First-principles data

We ran HSE06 on r²SCAN+rVV10 geometries on an α-In2Se3-type monolayer of Ga2Se3 (at +1% biaxial strain, relaxed from a polar start, fourfold metal below and sixfold above) (remark: not checked against measurements) and found that its out-of-plane 2D polarization (positive upward) is -11.50 pC/m and its electrostatic potential step (vacuum above minus below) is -1.298 V.

When a 2D In2S3 monolayer of the α-In2Se3 structure type (at +2% biaxial strain, relaxed from a polar start, fourfold metal below and sixfold above) is calculated with HSE06 on r²SCAN+rVV10 geometries (remark: not checked against measurements), the out-of-plane 2D polarization (positive upward) is -14.60 pC/m and the electrostatic potential step (vacuum above minus below) is -1.649 V.

When single-layer α-In2Se3 (at +1% biaxial strain, relaxed from a polar start, fourfold metal below and sixfold above) is calculated with HSE06 on r²SCAN+rVV10 geometries (remark: not checked against measurements), the out-of-plane 2D polarization (positive upward) is -12.18 pC/m and the electrostatic potential step (vacuum above minus below) is -1.375 V.